Crystal & Symmetry & Method & Resistivity–mean free path product along the worst axis [×10⁻¹⁶ Ω m²] \\
\hline
As4 Cu2 La3 Zn2 & P-3m1, trigonal & r2SCAN & 33.5 \\
As2 Np1 Y1 & P4/mmm, tetragonal & r2SCAN & 85.5 \\